DFT results

dissociation of adsorbed CHCHCCHCHC into adsorbed CCHCHCCHC and H on Ru(101̄1) / harmonic transition-state theory on r²SCAN+rVV10//rev-vdW-DF2 (remark: the same calculation in rev-vdW-DF2 missed its lab check on barriers) / log10(k1/s⁻¹), forward step, T = 200 °C: 9.7 / log10(k1/s⁻¹), forward step, T = 300 °C: 10.3 / log10(k1/s⁻¹), forward step, T = 400 °C: 10.8 / log10 of the reverse rate constant in s⁻¹ at 300 °C, per site at unit coverages: 4.2
reaction Mo(CH2CHCH2)Cp(CO)* → Mo(CH2CHCH2)(CO)* + (Cp)* on Mo(110) / harmonic transition-state theory on RPBE//rev-vdW-DF2 (remark: DFT didn't follow the whole path) / log10(k1/s⁻¹), forward step, T = 200 °C: 1.8 / log10(k1/s⁻¹), forward step, T = 300 °C: 3.8 / log10(k1/s⁻¹), forward step, T = 400 °C: 5.2 / log10 of the reverse rate constant in s⁻¹ at 300 °C, per site at unit coverages: 0.8
Ni/Si-terminated NiSi(111): SiH₃OC(CH₃)(CHC(CH₃)(O))* -> SiH₂OC(CH₃)(CHC(CH₃)(O))* + H* / harmonic transition-state theory on r²SCAN+rVV10//rev-vdW-DF2 (remark: the same calculation in rev-vdW-DF2 missed its lab check on barriers; a lower, chelated state may have been missed; the barrier may be too low, as DFT didn't follow the whole path) / log10(k1/s⁻¹), forward step, T = 200 °C: 12.3 / log10(k1/s⁻¹), forward step, T = 300 °C: 12.3 / log10(k1/s⁻¹), forward step, T = 400 °C: 12.3
loss of one H atom from adsorbed CH₂N to the surface, forming HCN* and H*, on Si-terminated WSi₂(112) in the tetragonal phase / harmonic transition-state theory on r²SCAN+rVV10//rev-vdW-DF2 (remark: the same calculation in rev-vdW-DF2 missed its lab check on barriers; the barrier may be too low, as DFT didn't follow the whole path) / log10(k1/s⁻¹), forward step, T = 200 °C: -0.3 / log10(k1/s⁻¹), forward step, T = 300 °C: 2.1 / log10(k1/s⁻¹), forward step, T = 400 °C: 3.8
reaction H2* → 2 H* on Si-terminated CoSi2(111) precovered with 2.0 Co(Cp) per nm², surface cell area 1.49 nm² / harmonic transition-state theory on rev-vdW-DF2 (remark: this method missed its lab check on clean surfaces' barriers) / log10(k1/s⁻¹), forward step, T = 200 °C: 1.6 / log10(k1/s⁻¹), forward step, T = 300 °C: 3.2 / log10(k1/s⁻¹), forward step, T = 400 °C: 4.4 / log10 of the reverse rate constant in s⁻¹ at 300 °C, per site at unit coverages: 1.9 / log10 of the reactive sticking coefficient at 300 °C, neglecting site blocking by the layer: -9.4
the reaction NO* → N* + O* on Si-terminated TaSi2(10-12) / harmonic transition-state theory on r²SCAN+rVV10//rev-vdW-DF2 (remark: the same calculation in rev-vdW-DF2 missed its lab check on barriers; the surface itself rearranges) / log10(k1/s⁻¹), forward step, T = 200 °C: 10.0 / log10(k1/s⁻¹), forward step, T = 300 °C: 10.5 / log10(k1/s⁻¹), forward step, T = 400 °C: 10.9 / log10 of the reverse rate constant in s⁻¹ at 300 °C, per site at unit coverages: -20.1
dissociation of adsorbed AlF₂ into adsorbed AlF and F on W(110) / harmonic transition-state theory on r²SCAN+rVV10//rev-vdW-DF2 (remark: the same calculation in rev-vdW-DF2 missed its lab check on barriers) / log10(k1/s⁻¹), forward step, T = 200 °C: 7.1 / log10(k1/s⁻¹), forward step, T = 300 °C: 8.1 / log10(k1/s⁻¹), forward step, T = 400 °C: 8.9 / log10 of the reverse rate constant in s⁻¹ at 300 °C, per site at unit coverages: 9.8
Si* + MoCl₅* → SiCl* + MoCl₄* on Si-terminated Mo₃Si(110) / harmonic transition-state theory on RPBE//rev-vdW-DF2 (remark: a lower path, on which other bonds change too, may exist) / common logarithm of the rate constant of the forward reaction in s⁻¹ per site, at 200 °C and unit coverages: 6.0 / common logarithm of the rate constant of the forward reaction in s⁻¹ per site, at 300 °C and unit coverages: 7.2 / common logarithm of the rate constant of the forward reaction in s⁻¹ per site, at 400 °C and unit coverages: 8.0 / log10 of the reverse rate constant in s⁻¹ at 300 °C, per site at unit coverages: 3.2
the reaction Ta(CO)* → Ta* + CO* on N-terminated ε-TaN(10-11) / harmonic transition-state theory on rev-vdW-DF2 (remark: this method missed its lab check on barriers) / log10(k1/s⁻¹), forward step, T = 200 °C: 1.6 / log10(k1/s⁻¹), forward step, T = 300 °C: 3.7 / log10(k1/s⁻¹), forward step, T = 400 °C: 5.2
SiH₃Cl_ad → SiH₃_ad + Cl_ad on δ-Ni₂Si (100) (Ni-terminated, axes b < a < c) / harmonic transition-state theory on r²SCAN+rVV10//rev-vdW-DF2 (remark: the same calculation in rev-vdW-DF2 missed its lab check on barriers; the barrier may be too low, as DFT didn't follow the whole path; it probably has a faster way to split) / log10(k1/s⁻¹), forward step, T = 200 °C: 6.4 / log10(k1/s⁻¹), forward step, T = 300 °C: 7.5 / log10(k1/s⁻¹), forward step, T = 400 °C: 8.3 / log10 of the reverse rate constant in s⁻¹ at 300 °C, per site at unit coverages: 1.6 / log10 of the reactive sticking coefficient at 300 °C: 0.0
transfer of one hydrogen atom from adsorbed Mo(NH)(CO) to the Mo/N-terminated β-Mo₂N(001) surface to leave adsorbed MoN(CO) / harmonic transition-state theory on RPBE//rev-vdW-DF2 / log10(k1/s⁻¹), forward step, T = 200 °C: 1.1 / log10(k1/s⁻¹), forward step, T = 300 °C: 3.2 / log10(k1/s⁻¹), forward step, T = 400 °C: 4.8 / log10 of the reverse rate constant in s⁻¹ at 300 °C, per site at unit coverages: 1.2
reaction Rh(cod)(Cp)* → Rh(cyclo[CH2CH2CHCHCH2CHCHCH])(Cp)* + H* on Rh(211), cod: 1,5-cyclooctadiene / harmonic transition-state theory on rev-vdW-DF2 (remark: this method missed its lab check on barriers) / log10(k1/s⁻¹), forward step, T = 200 °C: 9.7 / log10(k1/s⁻¹), forward step, T = 300 °C: 10.3 / log10(k1/s⁻¹), forward step, T = 400 °C: 10.7 / log10 of the reverse rate constant in s⁻¹ at 300 °C, per site at unit coverages: -1.2 / log10 of the reactive sticking coefficient at 300 °C: 0.0